DFT results

Task: estimate the derived from the Boltzmann equation for a metal (on r2SCAN's electron-phonon coupling, with PBEsol's spin-orbit correction) result for tetragonal OsIr3Al4 (P4/mmm, tetragonal).
Answer: thermal conductivity of the electrons at 300 K 198 W/(m K)